compound; space group; functional; result
Y6CP2; P21/c; DFT (r2SCAN); "mean Bader basin volume (Y) 22.0 Å³; mean Bader basin volume (C) 19.9 Å³; mean Bader basin volume (P) 32.1 Å³"
rhombohedral Y4ScAl2; No. 166; DFT (r2SCAN); "mean Bader basin volume (Y) 22.0 Å³; mean Bader basin volume (Sc) 16.8 Å³; mean Bader basin volume (Al) 41.5 Å³"
orthorhombic Y3Mn4Ge4; No. 71; DFT (r2SCAN); "mean Bader basin volume (Y) 15.8 Å³; mean Bader basin volume (Mn) 15.2 Å³; mean Bader basin volume (Ge) 25.0 Å³"
Sr7H12At2; P-6; DFT (r2SCAN); "mean Bader basin volume (Sr) 19.3 Å³; mean Bader basin volume (H) 13.2 Å³; mean Bader basin volume (At) 43.0 Å³"
orthorhombic NaEuTi2O6; No. 31; DFT (r2SCAN); "mean Bader basin volume (Na) 7.8 Å³; mean Bader basin volume (Eu) 14.5 Å³; mean Bader basin volume (Ti) 6.7 Å³; mean Bader basin volume (O) 12.7 Å³"
orthorhombic Sr2Mn2O5; No. 55; r2SCAN+U; "mean Bader basin volume (Sr) 15.4 Å³; mean Bader basin volume (Mn) 9.3 Å³; mean Bader basin volume (O) 12.8 Å³"
monoclinic Ba3Ga8Sn3; No. 12; DFT (r2SCAN); "mean Bader basin volume (Ba) 26.6 Å³; mean Bader basin volume (Ga) 23.2 Å³; mean Bader basin volume (Sn) 30.2 Å³"
monoclinic LaGaC; No. 12; DFT (r2SCAN); "mean Bader basin volume (La) 22.6 Å³; mean Bader basin volume (Ga) 23.6 Å³; mean Bader basin volume (C) 15.3 Å³"
monoclinic Ti2FeSb; No. 11; DFT (r2SCAN); "mean Bader basin volume (Ti) 11.8 Å³; mean Bader basin volume (Fe) 16.5 Å³; mean Bader basin volume (Sb) 26.1 Å³"
Rb2MgZr2Se6; C2/m; r2SCAN+rVV10; "mean Bader basin volume (Rb) 28.4 Å³; mean Bader basin volume (Mg) 6.1 Å³; mean Bader basin volume (Zr) 13.4 Å³; mean Bader basin volume (Se) 36.4 Å³"
tetragonal La5Zn4Ge; No. 123; DFT (r2SCAN); "mean Bader basin volume (La) 25.4 Å³; mean Bader basin volume (Zn) 27.7 Å³; mean Bader basin volume (Ge) 28.6 Å³"
monoclinic Tl3Cu2CrF9; No. 12; r2SCAN+U; "mean Bader basin volume (Tl) 25.0 Å³; mean Bader basin volume (Cu) 10.6 Å³; mean Bader basin volume (Cr) 7.5 Å³; mean Bader basin volume (F) 12.8 Å³"